Simulation summary

crystal; space group; method; formation energy per atom [eV atom⁻¹]
C15H12BrNO; P2_1; r²SCAN+rVV10; -0.06
Cu6GaSn; Pmm2; r²SCAN; -0.02
Y2Ni2Ir; C2/c; r²SCAN; -0.55
RhPTe; Pca21; r²SCAN; -0.59
CaFeGaO4; Cmcm; r²SCAN+U; -2.30
CsNaZrS3; Cmcm; r²SCAN+rVV10; -1.72
Rb2KTlCl4; P2/m; r²SCAN+rVV10; -2.00
Y2PtCu; Pmn2_1; r²SCAN; -0.84
Fr2TlSbI6; Fm-3m; r²SCAN+rVV10; -1.00
La6Mg23S; Fm-3m; r²SCAN; -0.29
Sc5MgNi4; P4/mmm; r²SCAN; -0.39
CuMnOSe; P4/nmm; r²SCAN; -0.69
Sb2I2F11; C2; r²SCAN+rVV10; -2.12
C15H16N4O4; C222_1; r²SCAN+rVV10; -0.22
Pd2PtSb; P4/mmm; r²SCAN; -0.29
Ba6Sr2Cu7CoO24; Pmm2; r²SCAN; -1.53
potassium hexafluorostannate; P-3m1; r²SCAN; -2.99
Ag5Zn6Al; C2/m; r²SCAN; -0.01
Na4PmTb3Te8; R-3m; r²SCAN+rVV10; -1.57
V12CuGa3; Pmmm; r²SCAN; -0.17
Li2ZrGeO; P4/mmm; r²SCAN; -1.57
La2Pt4AgGe3; P-4m2; r²SCAN; -0.91
CoTa8Se8; Pnma; r²SCAN; -0.74
Ca2Ag6Ga3; P-62m; r²SCAN; -0.21
Zr2Te3; R-3c; r²SCAN+rVV10; -1.01
C12H8O4; P-1; r²SCAN+rVV10; -0.37
CaSc2Ga4; Immm; r²SCAN; -0.60
Na2YIO6; P2_1/c; r²SCAN; -1.84
ScCuSi; P6_3/mmc; r²SCAN; -0.66
Sc3Rh2Ga4; C2/m; r²SCAN; -0.84
LaAgSn; P-6m2; r²SCAN; -0.65
La3Y7; C2/m; r²SCAN; 0.06